At the r2SCAN+rVV10 + harmonic transition-state theory on rescaled r2SCAN geometries and vibrations level, chlorine interstitial migration in hexagonal Ti (P63/mmc) (fastest direction, in the (001) plane, at 1 bar Cl2, assuming a dilute solution and no compound formation) (remark: not checked against measurements; beyond the dilute limit, so only a formal value) shows a log10 permeability in atoms/(m·s) at 100 °C of 11.4, a log10 permeability in atoms/(m·s) at 400 °C of 14.1 and a log10 permeability in atoms/(m·s) at 800 °C of 15.4. At the r2SCAN + harmonic transition-state theory level, chlorine interstitial migration in cubic WN (Pm-3m) (lowest-energy state has Cl occupying a N site with that N displaced, Cl2 partial pressure 1 bar, assuming dilute solution and no compound) (remark: not checked against measurements; the lowest interstitial has a host atom off its site, which may take a high barrier to reach; in the undisturbed crystal it would dissolve less, bind to vacancies much more strongly and perhaps move faster; one saddle of the network is mostly a move of host atoms, with an assumed prefactor; a lower path may have been missed) shows a log10 permeability in atoms/(m·s) at 100 °C of -101.4, a log10 permeability in atoms/(m·s) at 400 °C of -48.7 and a log10 permeability in atoms/(m·s) at 800 °C of -24.3.